Computed values

Within PBEsol, Ba-substituted perovskite SrTiO3 (4 Ba on Sr sites per 8 formula units) (one quasi-random cell, (001) film at 0% biaxial strain, space group Cc, pseudocubic axes a ≤ b) (remark: not checked against measurements; for one orientation of the dopants; omits the quantum motion that keeps real SrTiO3 non-polar; includes local shifts around the defects) is found to have a mean polar displacement of Ti along a of 0.075 Å, a mean polar displacement of Ti along b of 0.075 Å and a mean polar displacement of Ti along c of 0.080 Å.
Within r2SCAN, a pair made of a gallium-site vacancy and gallium-site manganese in gallium mononitride (N↑ − N↓ equivalent to 5 μB at q = 0 and 4 μB at q = -1) (remark: the spin is unsure; a lower electronic state was found; from an extrapolated curve; such barriers missed their lab check, and real ones can be far lower) is found to have a classical capture barrier from the configuration-coordinate curves (electron capture at charge 0) of 0.86 eV.
Within r2SCAN molecular dynamics, the recoil ejection of Hf from the surface of pristine (-111) facet of m-HfO2 (one trajectory with 17.38 eV imparted along the outward normal to Hf lying 0.91 Å below the uppermost atom and held to the surface by 6 Hf-O bonds, 1.31 nm² surface cell at 0 K) is found to have a magnetic moment within the Hf's atomic spheres (at 143.48 fs) of 0.00 μB, a magnetic moment within the Hf's atomic spheres (at 187.42 fs) of 0.00 μB and a magnetic moment within the Hf's atomic spheres (at 246.3 fs) of 0.00 μB.
Within r2SCAN-D4//ωB97X-D3(BJ), the gas-phase ion-pair formation e⁻ + HNiPr2 → (CH3)2CHNHC(CH3)2⁺ + H⁻ + e⁻ (parent molecule: diisopropylamine) (remark: not checked against measurements) is found to have a thermochemical threshold energy at 0 K of 7.79 eV.
CoCp adsorbed on Co(0001) was studied in rev-vdW-DF2, where its shortest bond from adsorbate Co to surface Co equals 2.26 Å, its Co-C bond length within the adsorbate equals 2.11 Å and its C-C bond length within the adsorbate equals 1.43 Å.
gaseous MoO(NMe2)2 (name: bis(dimethylamido)oxomolybdenum) was studied in ωB97X-D3(BJ), where its Hirshfeld charge on the Mo atom equals 0.50 e, its Hirshfeld charge on the O atom equals -0.38 e and its Hirshfeld charge on each dimethylamido ligand equals -0.06 e.
Carbon-site hydrogen in beta-carborundum (q = +1, off-site relaxation to a geometry resembling H_i + neighboring vacancy, w/o free-carrier scattering) was studied in HSE06 (partly with r2SCAN force constants) + T-matrix and Boltzmann transport (remark: the same calculation in r2SCAN missed its lab check on dopants that give free carriers; the defect's scattering is probably a little low; may not be converged in the phonon mesh; from a small supercell, whose images affect the defect strongly), where its threshold defect concentration (lowering the lattice thermal conductivity at 300 K by 10%) equals 2.2e+18 cm⁻³ and its threshold defect concentration (lowering the lattice thermal conductivity at 300 K by 50%) equals 3.7e+19 cm⁻³.
The reaction O-H* + O-Zr(NMe2)3* → (O)2Zr(NMe2)2* + HNMe2 (later ligand exchange; following O-H* + Zr(NMe2)4 → O-Zr(NMe2)3* + HNMe2; the grafted Zr is bonded to one O and two OH of the surface) on OH-terminated α-Al2O3(0001) with a bridging-OH coverage of 15.3 per nm² (surface supercell of 1.37 nm²) was studied in ωB97M-V//r2SCAN+rVV10 (remark: not checked against measurements), where its reaction energy (to the separated products) equals 0.75 eV, its reaction energy (to the separated products, at the best site found) equals 0.25 eV, its reaction energy (to the adsorbed products, before desorption) equals -0.13 eV and its desorption energy of the gaseous product equals 0.87 eV.
NF3 adsorbed on Si(100)-(2×1), with one Cl on each dimer atom (coverage 0.85 per nm², intact) was studied in r2SCAN+rVV10 (remark: at best metastable, as a reacted form is lower in r2SCAN+rVV10), where its deformation energy of the surface equals 0.00 eV, its deformation energy of the adsorbate equals 0.00 eV, its interaction energy of the deformed adsorbate and surface equals -0.16 eV, its nonlocal dispersion term of the adsorption energy equals -0.11 eV, its zero-point energy change on adsorption equals 0.01 eV and its highest harmonic wavenumber of the adsorbate equals 1040 cm-1.
Indium-site arsenic in indium monophosphide (+2 charge state, 1 × 10²⁰ defects per cm³, excluding phonon scattering by free carriers) was studied in PBEsol (partly with r2SCAN force constants) + T-matrix and Boltzmann transport (remark: the same calculation in r2SCAN missed its lab check on dopants that give free carriers), where its lattice thermal conductivity at 300 K (with only the defect's mass change) equals 39.4 W/(m K).
A Zn atom (neighbours O at 1.93, 1.98 and 2.00 Å; H at 1.69 Å; nearest metal Zn at 2.79 Å; 1.69 Å from the defect) at an O vacancy holding two H (charge +2; as one H on metal and a hydroxyl; the missing O was bonded to 1 In and 3 Zn; nearest metals Zn at 1.9 Å, Zn at 1.9 Å, In at 2.4 Å, Zn at 2.5 Å and Zn at 3.0 Å) in amorphous indium zinc oxide with an atomic In:Zn ratio of 1:3 was studied in HSE06 on r2SCAN geometries (remark: such values missed their lab check; a learned potential made the glass; the sign means little, as η is near 1), where its quadrupole coupling C_Q of ⁶⁷Zn equals -11.6 MHz and its field-gradient asymmetry η equals 0.89.
The reaction Hf(NMe2)4 → C8H23HfN4* + H* (by C-H scission; Hf(NMe2)4 = tetrakis(dimethylamido)hafnium) at a full inhibitor layer of benzaldehyde (bound by benzaldehyde → C7H5O* + ½ H2; 2.0 per nm²), less one molecule per cell, on clean tungsten (110) surface (supercell area of 1.48 nm²) was studied in optB88-vdW//r2SCAN+rVV10 (remark: not checked against measurements), where its transition-state energy (relative to the separated reactants) equals -1.13 eV, its activation barrier (from the adsorbed state) equals 0.80 eV, its shift of the transition-state energy by the inhibitor (inhibited less uninhibited surface, each at its best site) equals 1.80 eV and its reaction energy (from the separated reactants to the adsorbed products) equals -2.44 eV.
An O atom (bonded to 1 In and 3 Zn; 3.23 Å from the defect) at an O vacancy (charge 0; the missing O was bonded to 1 In and 3 Zn; nearest metals Zn at 1.7 Å, Zn at 1.8 Å, Zn at 2.1 Å, In at 2.2 Å and Zn at 2.9 Å) in amorphous indium zinc oxide with an atomic In:Zn ratio of 1:5 was studied in HSE06 on r2SCAN geometries (remark: such values missed their lab check; a learned potential made the glass; it may ionize in a larger cell), where its quadrupole coupling C_Q of ¹⁷O equals -1.43 MHz.
Within optB88-vdW//rev-vdW-DF2, the reaction Ru(C2H5)(Cp)* → Ru(Cp)* + C2H5* on Ru(10-11) (remark: the same calculation in rev-vdW-DF2 missed its lab check; the barrier may be far too high, as the path may not begin at the reactant's lowest pose) is found to have an activation barrier from the adsorbed reactant of 0.66 eV.
H2O adsorbed on β-Si3N4(0001) with 6.0 Cl and 6.0 NH per nm² (coverage 0.67 per nm², intact) was studied in RPA+rSE@PBEsol//r2SCAN+rVV10 (remark: not checked against measurements; at best metastable, as a reacted form is lower in r2SCAN+rVV10), where its adsorption energy (negative if bound) equals -0.16 eV.
Within optB88-vdW//rev-vdW-DF2, the reaction N2* → 2 N* on Mo(110) (remark: not checked against measurements) is found to have a reaction energy (each species adsorbed separately) of -2.07 eV.